HSEsol+SOC predicts that IrRu in C2/m, no. 12 has a theoretical bandgap of 0.00 eV. DFT-LDA predicts that AgCd2AlTe4 in I-42m (at 4.5 GPa) has a volume per atom of 29.0 A^3/atom.